formula  space group  functional  N(EF) with SOC [per eV per atom]
CrTe2  Cmce  r²SCAN+rVV10  0.45